{"formula": "Ga₂S₃Sn", "sg": "P3m1, #156", "xc": "r²SCAN+rVV10", "energy of formation [eV per atom]": -0.6}
{"formula": "wurtzite BeS", "sg": "P6₃mc, #186", "xc": "DFT-r2SCAN", "energy of formation [eV per atom]": -1.2, "experiment": "BeS (zincblende, F-43m): formation enthalpy -56 kcal/mol, or -1.21 eV/atom (298.15 K, solution calorimetry)"}
{"formula": "N₂NbZr₄", "sg": "I4/mmm, #139", "xc": "DFT-PBEsol", "energy of formation [eV per atom]": -1.1}
{"formula": "La2AgAuO6", "sg": "P2/c", "xc": "DFT-r2SCAN", "energy of formation [eV per atom]": -2.0}